Task: estimate the DFT-r2SCAN result for Na4Cu2PSb in Amm2, No. 38.
Answer: heat of formation -0.41 eV atom⁻¹

Q: What does DFT-PBEsol give for FeAu2Cu in P4/mmm, No. 123?
A: The DOS within ~0.2 eV of E_F is 0.647 states/eV per atom, the average band velocity magnitude at E_F is 4.823 10⁵ m/s, the spin polarization around the Fermi energy is -52.98 %, the Hill-averaged shear modulus G_H is 42.10 GPa, the E_Hill is 116.8 GPa and the second-order elastic constant C11 is 203.5 GPa.

Task: estimate the DFT-HSE06 result for Ir2InCd in P4/mmm, No. 123.
Answer: atomic volume 16.5 Å^3/atom

Task: estimate the DFT-r2SCAN result for ScZr4TiSi4 in P4/m, No. 83.
Answer: resistivity ρ at 300 K 84.0 μΩ cm

Task: estimate the DFT-PBEsol result for MoPt2S6 in C2/m, No. 12.
Answer: DOS within ~0.2 eV of E_F 0.332 states/eV per atom, spin polarization around the Fermi energy 58.75 % and maximum site-projected spin moment 1.565 μ_B

Q: What does DFT-PBEsol give for zinc-blende CdSe in F-43m (-3% biaxial strain in the (110) plane) (remark: without LO-TO splitting)?
A: The ω_max(Γ) is 176 cm-1.
In the lab, unstrained CdSe (zincblende, F-43m) shows a zone-centre TO phonon of 169 cm⁻¹ (300 K).

Q: What does DFT-PBEsol give for wurtzite CdS in P63mc (+2% uniaxial strain along [0001]) (remark: doubtful)?
A: The total (electronic + ionic) dielectric constant is 9.7.
Experiment gives unstrained CdS (P63mc) a static permittivity of 9.4.

Task: estimate the DFT-PBEsol result for CaN6 in Fddd (remark: without LO-TO splitting).
Answer: ω_max(Γ) 2175 cm-1

Q: What does DFT-PBEsol give for Nb2W in I4/mmm, No. 139?
A: The compression modulus is 222 GPa.

Task: estimate the rVV10 result for Pb4S3Se3Te2 in P3m1, No. 156.
Answer: lowest ω_opt(Γ) (< 0 if imaginary) -55.90 cm-1

Q: What does SOGGA give for Mo2Si3C5 in R3m, No. 160 ((0001) biaxial strain, ε = +2%)?
A: The atomic volume is 11.4 Å^3/atom.

Task: estimate the r2SCAN0+SOC result for Ba3BSbO3 in P63/mmc, No. 194.
Answer: calculated min. direct gap 3.176 eV

Q: What does vdW-DF-cx give for Ag2CdSiSe3Te in Cm (+3% biaxial strain in the (100) plane)?
A: The atomic volume is 27.0 Å^3/atom.

Task: estimate the DFT-PBEsol result for NbTi2Mo5 in I4/mmm, No. 139 (at the lattice parameters of NbW2Mo5).
Answer: ρ_ab (phonon-limited, 300 K) 9.561 μΩ cm, phonon-limited resistivity along the c axis at room temperature 9.260 μΩ cm, total EPC strength λ 0.499 and electron mean free path at room temperature 6.791 nm

Task: estimate the GAM result for Sb2Al3P5 in I-4m2 (at 3 GPa).
Answer: atomic volume 22.6 Å^3/atom

Task: estimate the vdW-DF3-opt1 result for TePI in P3m1, No. 156.
Answer: heat of formation -0.13 eV atom⁻¹